Within ωB97M-V/SMD//B3LYP-D4, Ge(OH)3-SiH3 (SiGe cluster model) + F⁻ at TS1 of aqueous Ge-Si bond cleavage (3 further explicit waters, etchant at 1 mol/L, associative path; at this point: Ge-F forms) is found to have a Ge-Si WBO (bond to leaving group) of 0.92, a q_IAO(central Ge) of 1.31 e, a leaving-silicon IAO charge of 0.45 e and a Wiberg bond index (WBI) for the incipient Ge–F bond of 0.14.

Within ωB97M-V//ωB97X-D3(BJ), gaseous OsCl4⁺ (cation of: osmium tetrachloride) is found to have a ground-state multiplicity of 2.

Within optB88-vdW//r2SCAN+rVV10, an inhibitor layer of aniline (bound by aniline → C6H6N* + H*) on bare amorphous HfO2 (1.19 nm² cell) (remark: r2SCAN+rVV10 missed its lab check on layers' densities and losses; one patch of a glass that a learned potential made) is found to have a saturated surface coverage, with filling stopped when sites run out or the energy gain per further molecule is more than 0.5 eV below that of the first of 1.7 molecules per nm².

Within scalar-relativistic r2SCAN, the Ca + Sc system (two neutral atoms in free space) (lowest-energy electronic solution found) is found to have an energy gap between the two lowest electronic configurations found at 0.2 Å of 0.80 eV, an energy gap between the two lowest electronic configurations found at 0.25 Å of 0.74 eV, an energy gap between the two lowest electronic configurations found at 0.3 Å of 0.40 eV, an energy gap between the two lowest electronic configurations found at 0.7 Å of 0.68 eV, an energy gap between the two lowest electronic configurations found at 0.8 Å of 0.52 eV and an energy gap between the two lowest electronic configurations found at 0.9 Å of 0.11 eV.

the gas-phase reaction CHBr3⁻ → CBr3 + H⁻ was studied in ωB97M-V//ωB97X-D3(BJ) (remark: not checked against measurements), where its dissociation energy (T = 0 K) equals 4.26 eV.

Within rev-vdW-DF2, a 4-monolayer-thick WSe2 film stacked AbA/BcB/AbA/BcB from bottom to top (stacking order: bottom → top, anions: uppercase, doping: symmetric dual gate, carrier temperature: 300 K, geometry: fixed) (remark: not checked against measurements) is found to have a n_3/n_tot (layers numbered from the bottom) at electron doping n_tot = 1×10¹³ cm⁻² of 0.37, a n_4/n_tot (layers numbered from the bottom) at electron doping n_tot = 1×10¹³ cm⁻² of 0.16, a n_1/n_tot (layers numbered from the bottom) at electron doping n_tot = 3×10¹³ cm⁻² of 0.24, a n_2/n_tot (layers numbered from the bottom) at electron doping n_tot = 3×10¹³ cm⁻² of 0.25, a n_3/n_tot (layers numbered from the bottom) at electron doping n_tot = 3×10¹³ cm⁻² of 0.31 and a n_4/n_tot (layers numbered from the bottom) at electron doping n_tot = 3×10¹³ cm⁻² of 0.20.

Within RPBE on rescaled r2SCAN geometries, an unsupported (111) film with a thickness of 0.76 nm, made of RuSi (Pm-3m, cubic) (conduction along [10-1] at 300 K, 9 layers of atoms, each face ending in silicon) (remark: not checked against measurements) is found to have a width-normalized ballistic conductance of 6.93 G₀/nm, a specific ballistic conductance G_b/A of 0.701 ×10¹⁵ S/m², a ballistic conductance per area normalized to the bulk value of 1.59 and a σ/σ_bulk (same constant τ) of 0.796.

a slab model of the tetragonal ZrO2 (110) surface (P42/nmc, free-standing, 6 cation layers) (hkl for a 3.6 × 3.6 × 5.2 Å cell, 2×1 in-plane cell, bare, symmetry enforced) was studied in r2SCAN+rVV10 (remark: not checked against measurements; keeps its phase only while its symmetry is held), where its diagonal component of the surface stress tensor along the 10.17 Å cell edge (tension positive) equals -1.25 N/m, its in-plane surface stress normal to the 10.17 Å lattice vector (positive = tensile) equals 1.27 N/m and its magnitude of the surface shear stress along the 10.17 Å cell edge equals 0.79 N/m.

the Pd + La system (two neutral atoms in free space) (lowest potential curve found, separated-atom asymptote set to zero) was studied in scalar-relativistic PBE0 (remark: not checked against measurements), where its V(r = 1.4 Å) equals 36.13 eV, its V(r = 1.5 Å) equals 21.22 eV, its V(r = 1.6 Å) equals 11.75 eV, its V(r = 1.8 Å) equals 1.858 eV, its V(r = 2 Å) equals -1.899 eV and its V(r = 2.2 Å) equals -3.095 eV.

Within r2SCAN+rVV10, a surface O atom (bonded to 5 Al; 2.2 Å below the adsorbate-free surface's top heavy atom; one of 2 alike) beside intact adsorbed MgCp2 on clean α-Al2O3(0001) surface (adsorbate coverage of 0.73 per nm²) (remark: partly dissociated, with a bond stretched by over 18%) is found to have a min. O-Al bond distance of 1.87 Å and a longest O-Al bond distance of 2.16 Å.

AgCuO2 (C2/m) (r2SCAN structure, axes b < c < a) was studied in r2SCAN meta-GGA (remark: its Fermi surface is small, so slight doping could change this greatly; it has a gap, or nearly one, in some functional, so may be no metal; the lattice has imaginary phonons at 295 K in one or more functionals), where its Fermi velocity averaged over the Fermi surface equals 1.49 ×10⁵ m/s.

ytterbium-doped GaN, hexagonal BN-like polymorph with planarity enforced, 16.7% cation-site doping (0 GPa, Ga40Yb8N48 quasirandom supercell, single configuration) was studied in r2SCAN+rVV10 (remark: not checked against measurements), where its relative energy with respect to the wurtzite phase equals 352.9 meV per formula unit.

Thiophene adsorbed on amorphous Si3N4 with 4.3×10¹⁴ cm⁻² NH2 and 4.3×10¹⁴ cm⁻² NH (in-plane cell area 1.16 nm²) was studied in rev-vdW-DF2//r2SCAN+rVV10 (remark: not checked against measurements; one patch of a glass that a learned potential made; the slab has a lower form), where its energy change on adsorption of the intact molecule (negative if bound) equals -0.49 eV.

the aqueous oxidation of the Ge-Ge bond of GeH3-GeH3 (a cluster model of germanium) by HO2⁻ (3 additional explicit water molecules, 1 M etchant, single-step oxidation) was studied in ωB97M-V/SMD//B3LYP-D4 (remark: this method missed its lab check; probably too high, as this functional overestimates saddles with a long O-O bond), where its electronic energy of the transition state relative to the separated reactants (2 Ge-O bonds form, Ge-Ge breaks, O-O breaks and H transfer) equals 71.6 kJ/mol.

Within r2SCAN+rVV10, a coherent epitaxial Ag film on Re(0001) (1 ML) is found to have an electronic work function (EWF) of 4.80 eV, a minimum interatomic distance between the first monolayer and substrate Re of 2.94 Å, a Bader charge per atom in the first layer of -0.07 e, a magnitude of the Hirshfeld spin moment per top-layer atom of 0.00 Bohr magnetons and a surface d-band center vs. E_F, top layer of -4.51 eV.

the aqueous cleavage of the Si-O bond of SiF3-OAs(OH)2 (a cluster model of arsenic-doped oxide) by acid hydrolysis with H3O⁺ (3 further explicit waters, etchant at 1 mol/L, associative path) was studied in PBE0-D3(BJ)/SMD//B3LYP-D4 (remark: this method missed its lab check; in ωB97M-V/SMD it lies below a neighboring minimum, so is no barrier from that side; probably too high, as the hydronium must stay beside the bond), where its G(TS3, H transfer) − G(isolated reactants) at 25 °C equals 42.3 kJ mol⁻¹.

the gas-phase reaction SnMe3(OtBu) → SnMe3 + OtBu was studied in a collision-limit estimate on CCSD(T)//PBE0-D3(BJ) (remark: not checked against measurements), where its log10 of an upper bound on the high-pressure rate constant in s⁻¹ at 200 °C equals -20.4, its log10 of an upper bound on the high-pressure rate constant in s⁻¹ at 300 °C equals -13.4 and its log10 of an upper bound on the high-pressure rate constant in s⁻¹ at 400 °C equals -8.6.

C on N's site next to a vacancy of O in Si2N2O (Cmc21) (charge +2, spin 1/2, about C1 symmetry, nucleus: O with 2 Si at 1.61 to 1.63 Å, 2.77 Å from the atom with the most spin) was studied in r2SCAN on HSE06 geometries, where its quadrupolar coupling constant χ of oxygen-17 equals -4.84 MHz and its ∫(ρ↑ − ρ↓) dV over the atom's Voronoi cell equals 0.024 electrons.

the 1st TS for Ge-S cleavage with OH⁻(aq) as the etching species and the GeH2(OH)-SGeH3 cluster standing in for GeS2 (3 further explicit waters, etchant at 1 mol/L, associative path; at this point: Ge-O forms and H transfer) was studied in B3LYP-D4/C-PCM, where its distance between the central Ge and the leaving S equals 2.380 Å, its absolute value of the imaginary frequency equals 692 cm⁻¹, its incipient Ge–O bond length equals 2.222 Å and its angle of the bond being formed to the leaving-group bond equals 177 deg.

Within r2SCAN meta-GGA, an O atom (bonded to 2 In and 2 Zn; 3.55 Å from the defect) at an O vacancy (charge +2; the missing O was bonded to 1 In, 1 Ga and 1 Zn; nearest metals Zn at 2.3 Å, In at 3.3 Å, Ga at 3.3 Å and In at 3.6 Å) in InGaZnO4 in a low-density amorphous state at 4.75 g/cm³ (remark: such values missed their lab check; a learned potential made the glass) is found to have a ¹⁷O C_Q of -1.38 MHz and an electric-field-gradient (EFG) asymmetry η of 0.64.

Sc-doped Cu Σ5 (210)[001] symmetric tilt grain boundary (fcc) (X_Cu substitutional at the GB, distance to GB plane 2.6 Å, one X atom per 0.86 nm²) was studied in r2SCAN meta-GGA (remark: this method missed its lab check), where its dopant or impurity segregation energy, bulk Cu substitutional site as zero (negative if trapped) equals -0.20 eV.

Within r2SCAN meta-GGA, an O atom (bonded to 4 Ga; 3.08 Å from the defect) at an O vacancy holding two H (charge +2; as one H on metal and a hydroxyl; the missing O was bonded to 3 Ga; nearest metals Ga at 1.8 Å, Ga at 1.9 Å, Ga at 2.2 Å, Ga at 2.8 Å and Ga at 2.9 Å) in non-crystalline Ga2O3 (remark: such values missed their lab check; a learned potential made the glass) is found to have a ¹⁷O C_Q of -2.12 MHz and an electric-field-gradient (EFG) asymmetry η of 0.89.

polar o-Hf0.5Zr0.5O2 with 3.12% of the cations replaced by Ca and 1.56% of the O sites left vacant as compensation ((111) film, -3% biaxial strain, Zr16Hf15CaO63 SQS cell, homogeneous polarization switching via the tetragonal phase) was studied in HSE06 on r2SCAN+rVV10 geometries, where its calculated band gap (at the transition state) equals 5.30 eV.

Within ωB97M-V//ωB97X-D3(BJ), the gas-phase dissociative electron attachment e⁻ + GeMe2(CF3) → GeMe(CF3) + CH3⁻ (remark: not checked against measurements) is found to have a thermochemical threshold at 0 K of 1.95 eV.